| Crystal | System | Theory | Remark | Result |
|---|---|---|---|---|
| elementary step *RhF → *Rh + *F on Rh(111) | - | harmonic transition-state theory on RPBE//rev-vdW-DF2 | - | decadic logarithm of the forward rate coefficient in s⁻¹ at 200 °C 3.8; decadic logarithm of the forward rate coefficient in s⁻¹ at 300 °C 5.3; decadic logarithm of the forward rate coefficient in s⁻¹ at 400 °C 6.4; log10 of the reverse rate constant in s⁻¹ at 300 °C, per site at unit coverages 12.6 |
| gas-phase reaction Al(C2H5)2(acac) → Al(C2H5)(acac) + C2H5 | acac: acetylacetonate | r2SCAN+rVV10//PBE0-D3(BJ) | not checked against measurements | 298 K enthalpy of reaction 283.6 kJ/mol |